First-principles data

Al5 Ir4 Nb1 (space group P4/mmm) / DFT (PBEsol) / formation energy: -0.81 eV/atom
Pd3 S1 (space group Cmcm) / PET-OMAD-S (machine-learned potential) / formation energy: -0.27 eV/atom
Ag3 Co2 Cu1 (space group P3m1) / hybrid DFT (HSE06) (remark: doubtful: it includes the strain energy of another functional's geometry) / formation energy: 0.24 eV/atom
O6 Si1 Sn1 Zn2 (space group C2), $\mathrm{Bi_{Sn}}$ defect, 1/4 substitution / SCAN0 (remark: doubtful) / theoretical widest gap near the Fermi level: 2.287 eV
Ca1 Ir2 Ti2 (space group I4/mmm) / MACE-MPA-0 (machine-learned potential) (remark: without LO-TO splitting) / highest zone-center phonon: 254 cm-1
(001)-oriented Al5 Mo1 Ru6 surface (space group Immm), thickness t = 12.7 Å / DFT (PBEsol) / surface energy: 2.49 J/m2
Cd1 Se1 Te4 Zn4 (space group Imm2) / DFT (PBEsol) / electron effective mass: 0.08 m_e
HfTiGe (space group P4/nmm), neutral O interstitial, 24-atom cell, from the pure elements / DFT (r2SCAN) / formation energy: -4.59 eV
YPdTl (space group P31m), neutral Pd vacancy (next to 3 Tl and 6 Y), 27-atom cell, from the pure elements / r2SCAN+SOC (remark: doubtful: it includes the strain energy of another functional's geometry) / formation energy: 1.82 eV
Cr1 Cu2 S4 (space group P$\bar{4}$2m) / HISS / theoretical smallest direct gap: 1.540 eV
(010)-oriented Al5 Ru6 Ti1 surface (space group Cmmm), thickness t = 19.0 Å / hybrid DFT (HSE06) (remark: doubtful: it includes the strain energy of another functional's geometry) / surface energy: 2.44 J/m2
Sr3ZnPtO6 (space group R-3c), Mg substituting for Zn, 1 in 4 / r2SCAN+rVV10 / theoretical widest gap near the Fermi level: 3.130 eV / theoretical gap between filled and empty levels: 3.130 eV
(100)-oriented Ca1 Cu2 Mg2 surface (space group I4/mmm), thickness t = 4.2 Å / DFT (r2SCAN) (remark: doubtful) / work function: 3.34 eV
TiAl (space group I41/amd), neutral Ti vacancy, 36-atom cell / DFT (r2SCAN) / mean outward shift of the defect site's first shell of neighbours: -0.015 Å / largest shift of a host atom: 0.150 Å
PoBiBr (space group P3m1), sheet, 2 layers / rVV10 (remark: doubtful) / electron affinity: 4.02 eV
Bi1 Sb1 Sn1 Te4 (space group P2/m), freestanding sheet, 2 ML / r2SCAN+rVV10 / ionization potential: 4.93 eV
Co6 Hf1 Zn5 (space group Cmmm) / DFT (PBEsol) / volume: 11.8 Å³/atom
HfFePd6 (space group P63/mmc), Pt substituting for Pd (site 2 of 2), 1 in 24 / r2SCAN+rVV10 / density of states within about 0.4 eV of the Fermi level: 0.453 states/eV per atom / spin polarisation near the Fermi level: -21.00 % / net spin moment of the cell: 17.05 μB / largest spin moment on one atom: 3.666 μB
Zr3Co2PtAl3 (space group P-62m) / MACE-MPA-0 (machine-learned potential) (remark: without LO-TO splitting) / highest zone-center phonon: 320 cm-1
Mg2 Rh1 Sr1 (space group R3m), neutral $\mathrm{Vac_{Rh}}$ defect, 32-atom host supercell, chemical potentials taken from the elemental phases / hybrid DFT (HSE06) (remark: doubtful: it includes the strain energy of another functional's geometry) / formation energy: 1.51 eV
(100)-oriented Cu2 Zn3 surface (space group Fdd2), thickness t = 8.7 Å / DFT (r2SCAN) / work function: 4.64 eV
La5Si2Te (space group Fmmm), neutral La vacancy (3-fold site), 32-atom cell / DFT (PBEsol) / density of states within about 0.4 eV of the Fermi level: 1.052 states/eV per atom
(11$\bar{2}$0)-oriented Ga1 N1 Zr2 surface (space group R3m), thickness t = 6.4 Å / DFT-LDA / density of states within about 0.2 eV of the Fermi level: 0.722 states/eV per atom
orthorhombic BeSiN2 (space group Pna21), (010) surface, 14.4 Å film / DFT (r2SCAN) / ionization potential: 6.59 eV
Ba1 Ge2 Ni1 Sn1 (space group I4mm) / DFT (PBEsol) / formation energy: -0.50 eV/atom
Hf1 N8 Ti5 Zr2 (space group R3m), $\mathrm{C_{N}}$ defect (site 3 of 8), 12.5% C substitution / BLYP / density of states within about 0.4 eV of the Fermi level: 0.391 states/eV per atom
Ni12 W1 Zn3 (space group P4/mmm) / PBEsol+DMFT / largest lasting moment of a d shell in the paramagnet: 0.240 μB / largest instantaneous moment of a d shell: 1.037 μB
Cd1 O3 Zn2 (space group Pm), $\mathrm{Fe_{Zn}}$ defect (site 2 of 4), 1/8 substitution / DFT (PBEsol) (remark: doubtful: the moment doesn't fit the electron count, so bands are partly filled on this k-mesh) / theoretical gap between filled and empty levels: 0.000 eV
Ca1 Ga1 Pd1 Sr1 (space group C2), $\mathrm{Ge_{Ga}}$ defect, 1/7 substitution / DFT (r2SCAN) / density of states within about 0.4 eV of the Fermi level: 0.582 states/eV per atom
Ag4 Bi1 O4 S4 Sb3 (space group I4mm) / rev-vdW-DF2 / volume: 17.1 Å³/atom
Al1 Ga2 Ir3 (space group P4/mmm), $\mathrm{In_{Ga}}$ defect, 1/8 substitution / DFT (r2SCAN) / substitution energy: 0.98 eV
Ni4 Sc1 Ti7 (space group Imma), intermediate pair / hybrid DFT (HSE06) (remark: doubtful: it includes the strain energy of another functional's geometry) / interaction energy of the pair (negative for attraction): -0.024 eV